First-principles data

Compound; Space group; Theory; Contrast of the mask's dense lines [%]; Mask's difference in best focus between two pitches [nm]
NdHf2N3; P-3m1; Meep, on r²SCAN; 99.9; 10.7